| formula | system | method | remark | result |
|---|---|---|---|---|
| a free-standing (101) film of 8 cation layers cut from polar orthorhombic (Pca21) HfO2 | polar axis c, with 1 NH3 taken up on each face per 36 Å² cell | r2SCAN+rVV10 | not checked against measurements; it may have no barrier to the lower form; only metastable | average cation–NH<sub>2</sub> bond length for 1-fold coordinated NH<sub>2</sub> on the positive polar surface 2.10 Å; mean Bader charge on NH<sub>2</sub> bonded to 1 cation at the positive polar face -0.62 e; mean cation–O bond length for 3-coordinate O on the positively polarized surface 2.11 Å; mean QTAIM charge of O with 3 nearest-neighbour cations at the polarisation's positive face -1.31 e; mean bond length ⟨d⟩ between OH and its 2 cation neighbours on the face with positive bound charge 2.17 Å; avg. Bader partial charge of OH (bound to 2 cations, positive polar surface) -0.71 e |
| slab model of the tetragonal ZrO<sub>2</sub> (110) surface (P42/nmc, free-standing, 6 cation layers) | indexing cell 3.6 Å × 3.6 Å × 5.2 Å, NH<sub>3</sub> uptake of 2 per 26 Å² per side | r2SCAN+rVV10 | not checked against measurements; it may have no barrier to the lower form; only metastable | average bond length d<sub>avg</sub> between surface NH<sub>2</sub> and its 1 coordinating cation 2.16 Å; mean Bader charge of surface μ_1-NH<sub>2</sub> -0.62 e; average bond length d<sub>avg</sub> between surface NH<sub>3</sub> and its 1 coordinating cation 2.37 Å; mean Bader charge of surface μ_1-NH<sub>3</sub> 0.04 e; mean d(M–O_2c) at the surface 2.04 Å; ⟨q<sub>Bader</sub>⟩ of surface O_2c -1.27 e |